Formula  Symmetry  System  Method  Result  expt.
Hg2Mg2S3Se  P3m1  -  DFT (PBEsol)  density 5.220 g/cm³; mean distance to the nearest neighbour 2.509 Å; lattice constant a 4.145 Å; lattice constant c 13.36 Å; mean distance from the Mg site to its 4 nearest neighbours 2.490 Å  -
BaBiS2Br  I4mm  -  DFT (PBEsol)  density 5.183 g/cm³; mean distance to the nearest neighbour 2.912 Å; lattice constant a 4.688 Å; lattice constant c 14.29 Å; mean distance from the S site to its 2 nearest neighbours 2.646 Å  -
C15 TiCo2  Fd-3m  -  DFT (PBEsol)  density 7.856 g/cm³; mean distance to the nearest neighbour 2.447 Å; lattice constant a 6.544 Å; mean distance from the Ti site to its 16 nearest neighbours 2.743 Å  a = 6.692 Å (MgCu2 type (C15))
orthorhombic SnSiC2  Pmm2, orthorhombic  -  DFT (PBEsol)  density 4.907 g/cm³; mean distance to the nearest neighbour 1.844 Å; lattice constant a 2.617 Å; lattice constant b 3.029 Å; lattice constant c 7.292 Å; mean distance from the Sn site to its 2 nearest neighbours 2.386 Å  -
cubic TiZrBa2O6  Fm-3m, cubic  uniaxial [110] strain of +0.5%  DFT (PBEsol)  density 6.257 g/cm³; mean distance to the nearest neighbour 2.169 Å; shortest distance from Ti to its first shell of neighbours 1.973 Å; longest distance from Ti to its first shell of neighbours 1.980 Å; mean transverse strain -0.123 %  -
Co4ZnPb  P-6m2  -  DFT (PBE)  density 10.22 g/cm³; mean distance to the nearest neighbour 2.408 Å; lattice constant a 4.293 Å; lattice constant c 5.173 Å; mean distance from the Co site to its first shell of neighbours 2.727 Å  -
hexagonal YMg4Ca  P-6m2, hexagonal  -  DFT (PBEsol)  density 2.377 g/cm³; mean distance to the nearest neighbour 3.169 Å; lattice constant a 6.095 Å; lattice constant c 9.822 Å; mean distance from the Y site to its 16 nearest neighbours 3.588 Å  -
monoclinic Na3CsSe6  Cm, monoclinic  -  DFT (PBEsol)  density 4.113 g/cm³; mean distance to the nearest neighbour 2.681 Å; lattice constant a 9.873 Å; lattice constant b 7.382 Å; lattice constant c 7.633 Å; β of the conventional cell 101.3 °  -
cubic carbon dioxide (CO2)  Fd-3m, cubic  -  DFT (LDA)  density 2.372 g/cm³; mean distance to the nearest neighbour 1.357 Å; lattice constant a 6.270 Å; mean distance from the C site to its 4 nearest neighbours 1.357 Å  CO2 (dry ice, Pa-3): density 1.56 g/cm³
tetragonal Al2AsSb  P-4m2, tetragonal  -  DFT (PBEsol)  density 4.014 g/cm³; mean distance to the nearest neighbour 2.533 Å; lattice constant a 4.185 Å; lattice constant c 5.919 Å; mean distance from the Al site to its 4 nearest neighbours 2.565 Å  -
wurtzite aluminium arsenide  -  -  DFT (PBEsol)  density 3.695 g/cm³; mean distance to the nearest neighbour 2.457 Å; lattice constant a 4.007 Å; lattice constant c 6.587 Å; mean distance from the As site to its 4 nearest neighbours 2.459 Å  AlAs (zincblende, F-43m): density 3.76 g/cm³
Au3CdNiSe4  P-43m  -  DFT (PBE)  density 7.897 g/cm³; mean distance to the nearest neighbour 2.558 Å; lattice constant a 6.097 Å; mean distance from the Au site to its 4 nearest neighbours 2.594 Å  -